When the reaction NiCp(NO)* → Ni(cyclo[CCHCHCHCH])(NO)* + H* on Si-terminated NiSi2(111) is calculated with r2SCAN+rVV10//rev-vdW-DF2 (remark: this method puts whole depositions too far uphill), the surface reaction energy ΔE, each adsorbate in its own cell is -0.38 eV. We ran optB88-vdW//r2SCAN+rVV10 on the reaction [C11H19O2]* + MoO2Cl2 → Cl* + [C11H19O2]MoO2Cl* at a full inhibitor layer of 2,2,6,6-tetramethyl-3,5-heptanedione (enol) (bound by Hthd + OH* → C11H19O2* + H2O; 1.8 per nm²), less one molecule per cell, on amorphous Al2O3 with 7.2 OH per 100 Å² of surface (1.11 nm² cell) (remark: not checked against measurements; in the adsorbed product the ligand only bridges to the surface; one patch of a glass that a learned potential made; the slab has a lower form) and found that its ΔEr for forming the adsorbed products from the non-interacting reactants is -1.07 eV.